Formula  Space group  Case  Functional  Remark  Result
TaZrBa₂O₆  P4/mmm, no. 123  -  PBEsol  -  frequency of the lowest Γ-point optical mode (negative values denote imaginary frequencies) 82.17 cm⁻¹; phonon-limited basal-plane resistivity at 300 K 18.20 uOhm cm; phonon-limited resistivity along the c axis at 300 K 17.74 uOhm cm; e-ph coupling constant 0.221; electron mean free path at 300 K 12.65 nm
CsLi5Bi2  P3m1  -  r²SCAN  -  frequency of the lowest Γ-point optical mode (negative values denote imaginary frequencies) 22.93 cm⁻¹
Ga₂Au₂SeTe₃  C2, no. 5  -  PBEsol  -  frequency of the lowest Γ-point optical mode (negative values denote imaginary frequencies) 15.12 cm⁻¹
1T-PdSe2  P-3m1  -  MACE-MPA-0 (machine-learned potential)  -  frequency of the lowest Γ-point optical mode (negative values denote imaginary frequencies) 100.3 cm⁻¹
Ru₅Ge  P2/m, no. 10  +2% uniaxial deformation along [010]  HSE06  -  frequency of the lowest Γ-point optical mode (negative values denote imaginary frequencies) -26.55 cm⁻¹
hexagonal perovskite Ta₄Ba₅O₁₅  -  -0.8% uniaxial deformation along [11̄00]  PET-OMat-S (machine-learned potential)  -  frequency of the lowest Γ-point optical mode (negative values denote imaginary frequencies) 57.90 cm⁻¹
Li₂RbAsBr₆  R3̄, no. 148  -  PET-OMAD-S (machine-learned potential)  -  frequency of the lowest Γ-point optical mode (negative values denote imaginary frequencies) 40.10 cm⁻¹
Pt7Mg  Fm-3m  -  PET-OMat-S (machine-learned potential)  -  frequency of the lowest Γ-point optical mode (negative values denote imaginary frequencies) 80.95 cm⁻¹
Sn₂Zn₂Cu₄Se₇S  P1, no. 1  pressure: 4.5 GPa  PET-MAD-S 1.6 (machine-learned potential)  -  frequency of the lowest Γ-point optical mode (negative values denote imaginary frequencies) 36.20 cm⁻¹
Al₅N₂P₂As  R3m, no. 160  -1% uniaxial deformation along [11̄00]  PET-OMat-S (machine-learned potential)  -  frequency of the lowest Γ-point optical mode (negative values denote imaginary frequencies) 49.54 cm⁻¹
BeCaAsH  P3m1, no. 156  -  MACE-MPA-0 (machine-learned potential)  -  frequency of the lowest Γ-point optical mode (negative values denote imaginary frequencies) 164.0 cm⁻¹
InGaPAs  Pmm2  -  r²SCAN  -  frequency of the lowest Γ-point optical mode (negative values denote imaginary frequencies) 74.61 cm⁻¹; directionally averaged lattice thermal conductivity κL at 300 K 29.00 W/mK; orientation-averaged phonon thermal conductivity at 300 K for isotopically pure material 29.26 W/mK
AgKO₂  C2/c, no. 15  +0.5% (001) biaxial strain  r2SCAN+D4  -  frequency of the lowest Γ-point optical mode (negative values denote imaginary frequencies) 99.46 cm⁻¹; average ε∞ 3.784; zero-frequency electronic refractive index (directional average) 1.945
Ti3NbMoAl3  P4mm  -  SevenNet-l3i5 (machine-learned potential)  doubtful: it relaxed to a cell whose proportions differ from the given one's by over 8%  frequency of the lowest Γ-point optical mode (negative values denote imaginary frequencies) 122.9 cm⁻¹
ScNbCo4  F-43m  +1% biaxial strain in the (110) plane  r²SCAN  -  frequency of the lowest Γ-point optical mode (negative values denote imaginary frequencies) 81.25 cm⁻¹
SnZr₂  I4/mmm, no. 139  -  r²SCAN  -  frequency of the lowest Γ-point optical mode (negative values denote imaginary frequencies) 153.4 cm⁻¹
plumbic chloride  C2/c, no. 15  pressure: 3 GPa  MACE-MPA-0+D3(BJ) (machine-learned potential)  -  frequency of the lowest Γ-point optical mode (negative values denote imaginary frequencies) 46.40 cm⁻¹
BiInO3  Pna21  -  PBEsol  -  frequency of the lowest Γ-point optical mode (negative values denote imaginary frequencies) 63.94 cm⁻¹
Al₂Ga₂N₃P  P3m1, no. 156  -0.8% (0001) biaxial strain  r²SCAN  -  frequency of the lowest Γ-point optical mode (negative values denote imaginary frequencies) 78.52 cm⁻¹
cadmium carbodiimide  R3̄m, no. 166  +1.5% (112̄0) biaxial strain  PBEsol  -  frequency of the lowest Γ-point optical mode (negative values denote imaginary frequencies) 168.0 cm⁻¹; directionally averaged lattice thermal conductivity κL at 300 K 5.452 W/mK; κL (⊥ c, 300 K) 4.282 W/mK; lattice thermal conductivity parallel to c (300 K) 7.790 W/mK; orientation-averaged phonon thermal conductivity at 300 K for isotopically pure material 5.485 W/mK
Zn5S2Se3  R-3m  -  r²SCAN  -  frequency of the lowest Γ-point optical mode (negative values denote imaginary frequencies) -96.27 cm⁻¹
In₄CdP₄Se  R3m, no. 160  -  r²SCAN  -  frequency of the lowest Γ-point optical mode (negative values denote imaginary frequencies) 32.71 cm⁻¹
WScCa₂S₃O₃  P1, no. 1  -  PBEsol  -  frequency of the lowest Γ-point optical mode (negative values denote imaginary frequencies) 95.89 cm⁻¹
SrCl4  P-1  -  r²SCAN  -  frequency of the lowest Γ-point optical mode (negative values denote imaginary frequencies) 45.22 cm⁻¹; average ε∞ 3.237; zero-frequency electronic refractive index (directional average) 1.799
PdGe  P213  at 5 GPa  HSE06  -  frequency of the lowest Γ-point optical mode (negative values denote imaginary frequencies) 60.57 cm⁻¹
chalcopyrite zinc tin nitride  I4̄2d, no. 122  -  optB88-vdW  -  frequency of the lowest Γ-point optical mode (negative values denote imaginary frequencies) 126.7 cm⁻¹
tin(IV) sulfide  R3̄m, no. 166  -  rVV10  -  frequency of the lowest Γ-point optical mode (negative values denote imaginary frequencies) 24.88 cm⁻¹
Al₃Zn₂Mg  Cmmm, no. 65  with the lattice vectors of MgZn₂Ga₃  HSE06  -  frequency of the lowest Γ-point optical mode (negative values denote imaginary frequencies) 80.67 cm⁻¹
NiV₃Nb₂  R3̄m, no. 166  -  PET-OMat-S (machine-learned potential)  -  frequency of the lowest Γ-point optical mode (negative values denote imaginary frequencies) 132.6 cm⁻¹
Heusler MnCo2Si  Fm-3m  +3% biaxial strain in the (110) plane  PBEsol  -  frequency of the lowest Γ-point optical mode (negative values denote imaginary frequencies) 236.1 cm⁻¹
NaK₅O₂Po  P4/mmm, no. 123  -  PET-MAD-S 1.6 (machine-learned potential)  -  frequency of the lowest Γ-point optical mode (negative values denote imaginary frequencies) 62.13 cm⁻¹
InPd  P63/mmc  on the lattice of InCu  PBEsol  -  frequency of the lowest Γ-point optical mode (negative values denote imaginary frequencies) 104.3 cm⁻¹